DFT results

Q: What does r2SCAN give for monoclinic barium iron sulfide BaFe2S3 (Pm)?
A: The electrons per atom (filled shells, Ba 5p) is 6.0, the band centre from the valence band top (filled shells, Ba 5p) is -13.26 eV, the electrons per atom (filled shells, Fe 3d) is 6.5, the band centre from the valence band top (filled shells, Fe 3d) is -2.91 eV, the electrons per atom (filled shells, S 3p) is 5.0 and the band centre from the valence band top (filled shells, S 3p) is -3.20 eV.

Task: estimate the r2SCAN result for tetragonal NbMn2Ga5 intermetallic (I4/mmm).
Answer: electrons per atom (filled shells, Ga 4p) 2.2 and band centre from the Fermi level (filled shells, Ga 4p) -4.49 eV

Q: What does r2SCAN give for monoclinic LuCrO4Cl (C2/m)?
A: The electrons per atom (filled shells, Lu 5d) is 1.1, the band centre from the valence band top (filled shells, Lu 5d) is -3.49 eV, the electrons per atom (filled shells, Lu 4f) is 14, the band centre from the valence band top (filled shells, Lu 4f) is -2.89 eV, the electrons per atom (filled shells, Cr 3d) is 3.9 and the band centre from the valence band top (filled shells, Cr 3d) is -4.90 eV.

Task: estimate the r2SCAN result for orthorhombic ScNi6Ga6 intermetallic (Immm).
Answer: electrons per atom (filled shells, Sc 3d) 1.9, band centre from the Fermi level (filled shells, Sc 3d) -2.45 eV, electrons per atom (filled shells, Ni 3d) 8.8, band centre from the Fermi level (filled shells, Ni 3d) -2.18 eV, electrons per atom (filled shells, Ga 4s) 1.2 and band centre from the Fermi level (filled shells, Ga 4s) -6.89 eV

Task: estimate the r2SCAN result for orthorhombic CoPd4Au intermetallic (Pmmm).
Answer: electrons per atom (filled shells, Co 3d) 7.5, band centre from the Fermi level (filled shells, Co 3d) -2.80 eV, electrons per atom (filled shells, Pd 4d) 9.4, band centre from the Fermi level (filled shells, Pd 4d) -2.52 eV, electrons per atom (filled shells, Au 5d) 9.7 and band centre from the Fermi level (filled shells, Au 5d) -4.14 eV

Q: What does r2SCAN give for monoclinic Y2Ru2Ge2C (C2/m)?
A: The electrons per atom (filled shells, Ge 4p) is 2.9, the band centre from the Fermi level (filled shells, Ge 4p) is -3.38 eV, the electrons per atom (filled shells, C 2p) is 3.0 and the band centre from the Fermi level (filled shells, C 2p) is -4.61 eV.

Q: What does r2SCAN give for tetragonal RbAu4In2 intermetallic (I4/mcm)?
A: The electrons per atom (filled shells, In 5p) is 2.3 and the band centre from the Fermi level (filled shells, In 5p) is -3.39 eV.

Q: What does r2SCAN give for cubic potassium lithium indium fluoride K2LiInF6 (Fm-3m)?
A: The electrons per atom (filled shells, K 3p) is 6.0, the band centre from the valence band top (filled shells, K 3p) is -9.37 eV, the electrons per atom (filled shells, In 5s) is 0.4, the band centre from the valence band top (filled shells, In 5s) is -3.74 eV, the electrons per atom (filled shells, In 5p) is 0.6 and the band centre from the valence band top (filled shells, In 5p) is -2.06 eV.

Task: estimate the r²SCAN+rVV10 result for monoclinic GaH2(BH4) (C2/c).
Answer: electrons per atom (filled shells, Ga 4s) 1.0, band centre from the valence band top (filled shells, Ga 4s) -4.78 eV, electrons per atom (filled shells, Ga 4p) 1.5, band centre from the valence band top (filled shells, Ga 4p) -1.87 eV, electrons per atom (filled shells, B 2p) 2.7 and band centre from the valence band top (filled shells, B 2p) -2.20 eV

Q: What does r2SCAN give for Sr2CePtO6 (C2/m)?
A: The electrons per atom (filled shells, O 2p) is 4.9 and the band centre from the valence band top (filled shells, O 2p) is -2.86 eV.

Q: What does r²SCAN+rVV10 give for orthorhombic La3P2S (Immm)?
A: The electrons per atom (filled shells, La 5d) is 1.9, the electrons per atom (filled shells, La 4f) is 0.2, the band centre from the Fermi level (filled shells, La 4f) is -2.34 eV, the electrons per atom (filled shells, P 3p) is 3.8, the band centre from the Fermi level (filled shells, P 3p) is -2.46 eV and the electrons per atom (filled shells, S 3p) is 4.6.

Q: What does r2SCAN give for trigonal LaYCu2Ga2 intermetallic (P-3m1)?
A: The electrons per atom (filled shells, Cu 3d) is 9.7, the band centre from the Fermi level (filled shells, Cu 3d) is -3.02 eV, the electrons per atom (filled shells, Ga 4s) is 1.2, the band centre from the Fermi level (filled shells, Ga 4s) is -6.20 eV, the electrons per atom (filled shells, Ga 4p) is 2.6 and the band centre from the Fermi level (filled shells, Ga 4p) is -1.72 eV.